DFT results

When KZr2Ga2Te2 [I4/mmm] is calculated with DFT (r2SCAN), the formation energy is -0.83 eV/atom.
When Na5Ge4Cl [P-42m] is calculated with DFT (PBE), the formation energy is -0.36 eV/atom.